According to ωB97X-D3(BJ), the gas-phase protolysis SnCl2 + HI → SnClI + HCl has a d(Sn-Cl) for the reacting bond of reactant 1 of 2.35 angstrom, a Mayer bond order (MBO) of the reactive Sn–Cl bond in the first reactant of 1.01, a q_Hirshfeld(Sn) in the first reactant of 0.49 e, a reacting H-I bond distance in reactant 2 of 1.61 angstrom and a Mayer's bond order for the reacting hydrogen-iodine bond in the second-listed reactant of 0.99.
At the ωB97X-D3(BJ) level, the gas-phase ligand exchange Sn(CH3)2Cl2 + Al(CH3)3 → Sn(CH3)3Cl + Al(CH3)2Cl shows a d(Sn-Cl) for the reacting bond of reactant 1 of 2.32 angstrom, a Mayer bond order (MBO) of the reactive Sn–Cl bond in the first reactant of 0.96, a q_Hirshfeld(Sn) in the first reactant of 0.55 e, a reacting Al-C bond distance in reactant 2 of 1.96 angstrom, a Mayer's bond order for the reacting aluminum-carbon bond in the second-listed reactant of 1.05 and a q(Al) (Hirshfeld, second reactant) of 0.59 e.